## hexagonal CrRh$_5$ [#189]
PBEsol results
formation energy: -0.07 eV/atom

## monoclinic Zr$_3$Cu$_4$Al$_2$ [#12]
MACE-MPA-0 (machine-learned potential) results
V/N: 16.4 A^3/atom

## rhombohedral Ga$_6$Ge$_5$ [#167], neutral Ga self-interstitial (Ga$_{\mathrm{i}}$), 44-atom cell, Ga-rich
GAM results
remark: doubtful: it includes the strain energy of another functional's geometry
defect formation energy: 2.00 eV

## arsenopyrite-type rhodium diphosphide
SevenNet-l3i5 (machine-learned potential) results
V/N: 15.3 A^3/atom

## Al (aluminium), thin film exposing the (10$\bar{1}$1) face, about 11 Å thick
PBEsol results
vacuum work function: 4.15 eV

## monoclinic SrYZn$_2$Ga$_2$ [#12]
r2SCAN results
length of lattice vector a: 7.723 Å
unit-cell parameter b: 4.459 Å
length of lattice vector c: 7.795 Å

## Sc2Te [C2/m]
PET-MAD-S 1.6 (machine-learned potential) results
lowest q = 0 optical phonon frequency ν$_{opt}$ (minus sign if imaginary): 49.41 cm-1

## pyrochlore europium stannate, S incorporated on the O sublattice (S$_{\mathrm{O}}$) (next to 4 Eu), 1 in 28
r2SCAN results
remark: doubtful: it includes the strain energy of another functional's geometry
energy of substitution: 5.25 eV

## Na2LiTlCl6 [R3]
HSE06 results
remark: doubtful
calculated largest E$_g$ near the Fermi energy: 3.813 eV

## cubic TiIrCuAl [#216], (110)-oriented surface, 10.7 Å film
r2SCAN results
electronic density of states near the Fermi level (within about 0.2 eV): 0.633 states/eV per atom

## CdI2-type silicon(IV) sulfide [#164], 2D sheet, 2 layers
HSE06+D3 results
average electron effective mass: 0.26 m_0

## orthorhombic Mn$_2$Zn$_5$Ga [#55], Hg incorporated on the Ga sublattice (Hg$_{\mathrm{Ga}}$), 1 in 4
PBEsol results
electronic density of states near the Fermi level (within about 0.4 eV): 0.496 states/eV per atom
spin polarization near E$_F$: -14.05 %
cell spin magnetic moment: 20.03 μ_B
largest atomic spin magnetic moment: 2.780 μ_B

## AlB2-type scandium diboride, (10$\bar{1}$1)-oriented surface, 12.8 Å film
r2SCAN results
vacuum work function: 3.75 eV
measured: ScB2 (P6/mmm): work function 2.8 eV (Richardson value, stabilized emission, thermionic emission)

## tetragonal V$_4$MnIr$_5$ [#123], Ta incorporated on the vanadium sublattice (Ta$_{\mathrm{V}}$) (site 2 of 2), 25% Ta
AM05 results
electronic density of states near the Fermi level (within about 0.4 eV): 1.058 states/eV per atom
spin polarization near E$_F$: 4.05 %
cell spin magnetic moment: 2.815 μ_B
largest atomic spin magnetic moment: 2.699 μ_B

## tetragonal MgYGe [#139]
r2SCAN results
electronic density of states near the Fermi level (within about 0.4 eV): 0.313 states/eV per atom

## monoclinic YScIn$_2$N$_4$ [#11]
PBEsol results
formation energy: -0.86 eV/atom